Simulation summary

According to LDA, a (110)-oriented CsO surface (Cmce, orthorhombic) (film 13.3 angstroms in thickness) (remark: doubtful: it includes the strain energy of another functional's geometry) has a surface energy per unit area of 0.36 J/m². According to BEEF-vdW, a (010)-oriented orthorhombic CoSe2 surface (film 8.6 angstroms in thickness) has a surface energy per unit area of 0.49 J/m². According to MEAM (force field), a (110)-oriented Co4NiAl5 surface (P4/mmm, tetragonal) (film 4.0 angstroms in thickness) has a surface energy per unit area of 1.42 J/m². According to SOGGA, the (101) surface of MgY8S4 (I4/m) (7.3 Å film) (remark: doubtful: it includes the strain energy of another functional's geometry) has a surface energy per unit area of 1.27 J/m².